Calculated properties

C2H4N2S2 (space group P21/c) by r²SCAN (remark: doubtful: it includes the strain energy of another functional's geometry) → ΔE_f 0.0 eV/atom
Sn2CuNi8Ag (space group P3m1) by mBEEF (remark: doubtful: it includes the strain energy of another functional's geometry) → ΔE_f 0.0 eV/atom
HfZrSi (space group I4/mmm) by PBEsol → ΔE_f -0.7 eV/atom
Ga2Al2NAs3 (space group P3m1) by vdW-DF3-opt1 (remark: doubtful: it includes the strain energy of another functional's geometry) → ΔE_f -0.4 eV/atom
Ta3CrW2C3 (space group P3m1) by BEEF-vdW → ΔE_f -0.3 eV/atom
Pt4LaSi (space group Cmmm) by MACE-MPA-0 (machine-learned potential) → ΔE_f -0.9 eV/atom
Ag2O (space group P42/mnm) by LDA (remark: doubtful: it includes the strain energy of another functional's geometry) → ΔE_f -0.1 eV/atom [measured: Ag2O (Pn-3m): formation enthalpy -0.1056 eV/atom (298 K)]
SnInPd3Ni (space group P3m1) by PBEsol → ΔE_f -0.4 eV/atom